| compound | system | functional | remark | adsorption energy of the intact molecule, negative when bound [eV] |
|---|---|---|---|---|
| bare Cu(111) surface | 1-hexene adsorbed, 0.88 nm² surface unit cell | RPBE//r²SCAN+rVV10 | not checked against measurements | 0.64 |
| (0001)-oriented β-Si3N4 surface functionalized with chlorine at 6.0 atoms/nm² and NH at 6.0 groups/nm² | Mo(CO)6 adsorbed, 1.50 nm² surface unit cell | optB88-vdW//r²SCAN+rVV10 | not checked against measurements | -0.48 |
| amorphous Ta2O5 surface bearing 4.7 OH groups per nm² | HfCl4 adsorbed on a full inhibitor layer of bis(dimethylamino)dimethylsilane (bound by SiMe2(NMe2)2 + H* → SiC4H12N* + C2H7N; 3.1 per nm²), 1.27 nm² surface unit cell | optB88-vdW//r²SCAN+rVV10 | not checked against measurements; one patch of a glass that a learned potential made; the slab has a lower form | -0.59 |
| amorphous HfO2 with 6.7 OH per nm² | WCl5 adsorbed, 1.19 nm² cell | optB88-vdW//r²SCAN+rVV10 | not checked against measurements; includes a rearrangement of the surface; one patch of a glass that a learned potential made | -2.83 |
| amorphous Al2O3 with 7.2 OH per nm² | trimethylgallium adsorbed, 1.11 nm² cell | HSE06-D3(BJ)//r²SCAN+rVV10 | not checked against measurements; includes a surface proton's move; one patch of a glass that a learned potential made; the slab has a lower form | -1.38 |
| NiSi(010) (bare, space group Pnma, shortest axis b) | H2 adsorbed, 1.13 nm² surface unit cell | RPBE//r²SCAN+rVV10 | not checked against measurements; the slab has a lower form | 0.02 |
| O-terminated TiN(111) with 1 ML O on the sites of the next N layer and H on 1/3 of the O atoms | dicarbonyl(methylcyclopentadienyl)(nitrosyl)molybdenum adsorbed, 0.93 nm² surface unit cell | rev-vdW-DF2//r²SCAN+rVV10 | not checked against measurements | -0.80 |
| bare W(110) surface | H2 adsorbed on a full inhibitor layer of butylphosphonic acid (bound by BuPO3H2 → PC4H10O3* + ½ H2; 5.4 per nm²), 1.48 nm² surface unit cell | optB88-vdW//r²SCAN+rVV10 | r2SCAN+rVV10 missed its lab check on layers' densities and losses | 0.09 |
| amorphous InGaZnO4 surface bearing 6.9 OH groups per nm² | tetrakis(dimethylamido)hafnium adsorbed, 1.16 nm² surface unit cell | ωB97M-V//r²SCAN+rVV10 | not checked against measurements; a lower, reacted state exists; one patch of a glass that a learned potential made; the slab has a lower form | -2.78 |
| bare Ru(0001) surface | (cyclopentadienyl)tris(dimethylamido)hafnium adsorbed on a full inhibitor layer of butylamine (bound by BuNH2 → C4H10N* + ½ H2; 2.5 per nm²), 1.57 nm² surface unit cell | rev-vdW-DF2//r²SCAN+rVV10 | not checked against measurements | -0.73 |
| bare Mo(110) surface | MoO2Cl2 adsorbed on a full inhibitor layer of 1,3-dimethylimidazol-2-ylidene (bound by IMe → C5H7N2* + ½ H2; 2.6 per nm²), less one molecule per cell,, 1.54 nm² surface unit cell | optB88-vdW//r²SCAN+rVV10 | not checked against measurements; its electronic state is in doubt | -4.77 |
| bare Si0.5Ge0.5(100), with buckled dimers (p(2×2)) | SiH3Cl adsorbed, 1.22 nm² cell | r²SCAN+rVV10 | not checked against measurements; one random arrangement of the alloy | -0.47 |